First-principles data

When La2NiSb4 (P-4m2, no. 115) is calculated with r2SCAN+rVV10, the shortest Ni–Sb distance is 2.49 angstrom, the Sb–Sb nearest-neighbor distance is 3.10 angstrom and the shortest La–Ni distance is 3.21 angstrom.
We ran r2SCAN on Ni5B2P (I4/mcm) and found that its B–B nearest-neighbor distance is 1.82 angstrom, its shortest Ni–B distance is 2.13 angstrom and its shortest Ni–P distance is 2.28 angstrom.
When ScMgPt4Si2 (Amm2, no. 38) is calculated with r2SCAN, the shortest Pt–Si distance is 2.43 angstrom, the shortest Mg–Si distance is 2.77 angstrom and the shortest Sc–Si distance is 2.82 angstrom.
When Mg2Zr (I4/mmm, no. 139) is calculated with r2SCAN, the Mg–Mg nearest-neighbor distance is 3.12 angstrom and the shortest Mg–Zr distance is 3.16 angstrom.
We ran r2SCAN on LaSc2Zn (Immm, no. 71) and found that its shortest Sc–Zn distance is 2.86 angstrom and its shortest La–Zn distance is 3.22 angstrom.
When SrMg2Au2Zn2 (R-3m, no. 166) is calculated with r2SCAN, the shortest Au–Zn distance is 2.62 angstrom, the shortest Mg–Au distance is 2.76 angstrom and the shortest Sr–Mg distance is 3.41 angstrom.
When Cs2SnTeSe2 (C2/m, no. 12) is calculated with r2SCAN+rVV10, the shortest Sn–Se distance is 2.47 angstrom, the shortest Sn–Te distance is 2.68 angstrom and the shortest Cs–Se distance is 3.64 angstrom.
We ran r2SCAN on NbAlB (Cmcm, no. 63) and found that its B–B nearest-neighbor distance is 1.79 angstrom, its shortest Nb–B distance is 2.41 angstrom and its shortest Al–B distance is 2.49 angstrom.
We ran r2SCAN on La2YGaC (P4/mmm, no. 123) and found that its shortest Y–C distance is 2.45 angstrom, its shortest La–C distance is 2.60 angstrom and its shortest La–Ga distance is 3.57 angstrom.
When CaTiTeO6 (P-31c) is calculated with r2SCAN, the shortest Te–O distance is 1.93 angstrom, the shortest Ti–O distance is 1.97 angstrom and the shortest Ca–O distance is 2.40 angstrom.
When C12H8N2O4S (C2/c, no. 15) is calculated with r2SCAN+rVV10, the shortest C–H distance is 1.08 angstrom, the shortest O–N distance is 1.23 angstrom, the C–C nearest-neighbor distance is 1.38 angstrom and the shortest C–S distance is 1.76 angstrom.
When Ba2ScHO3 (I4mm, no. 107) is calculated with r2SCAN, the shortest Sc–O distance is 2.02 angstrom, the shortest Sc–H distance is 2.38 angstrom, the shortest Ba–H distance is 2.72 angstrom and the shortest Ba–O distance is 2.72 angstrom.